First-principles data

At the GGA-PBEsol level, AlYPd2 (P4/mmm) (on the lattice of MgYPd2) shows a resistivity times mean free path, ρλ (in the basal plane) of 10.09 10⁻¹⁶ Ω m² and a resistivity times mean free path, ρλ (along c) of 10.03 10⁻¹⁶ Ω m².
According to r²SCAN, ScZr₃ (P4/mmm) (on the lattice of YZr3) has a resistivity times mean free path, ρλ (in the basal plane) of 12.98 10⁻¹⁶ Ω m² and a resistivity times mean free path, ρλ (along c) of 15.16 10⁻¹⁶ Ω m².
According to r²SCAN, Au₂AgAl (P4/mmm) has a resistivity times mean free path, ρλ (in the basal plane) of 9.465 10⁻¹⁶ Ω m² and a resistivity times mean free path, ρλ (along c) of 12.77 10⁻¹⁶ Ω m².
At the GGA-PBEsol level, face-centered cubic Pt (+1% uniaxial strain along [111]) shows a resistivity times mean free path, ρλ (in the basal plane) of 3.392 10⁻¹⁶ Ω m², a resistivity times mean free path, ρλ (along c) of 3.574 10⁻¹⁶ Ω m², an energy relative to the unstrained cell of 0.953 meV/atom and a uniaxial stress, positive in tension of 2.125 GPa.
According to optB88-vdW, Ba2MgCu (R3m) has a resistivity times mean free path, ρλ (in the basal plane) of 19.75 10⁻¹⁶ Ω m² and a resistivity times mean free path, ρλ (along c) of 32.36 10⁻¹⁶ Ω m².
According to GGA-PBEsol, Au₃In (P4/mmm) has a resistivity times mean free path, ρλ (in the basal plane) of 8.667 10⁻¹⁶ Ω m² and a resistivity times mean free path, ρλ (along c) of 9.174 10⁻¹⁶ Ω m².
According to GGA-PBEsol, Rh (P6₃/mmc) has a resistivity times mean free path, ρλ (in the basal plane) of 4.292 10⁻¹⁶ Ω m² and a resistivity times mean free path, ρλ (along c) of 3.453 10⁻¹⁶ Ω m².
At the GGA-PBEsol level, TiRuSi (I4mm) shows a resistivity times mean free path, ρλ (in the basal plane) of 16.97 10⁻¹⁶ Ω m² and a resistivity times mean free path, ρλ (along c) of 14.78 10⁻¹⁶ Ω m².